W in Im-3m, ordered alloy with V on 1 of 16 W sites, neutral W15V cell of symmetry Pm-3m / DFT (r2SCAN) (remark: good to about 1 Å³) / volume change per V atom (from the pure host) -2.6 Å³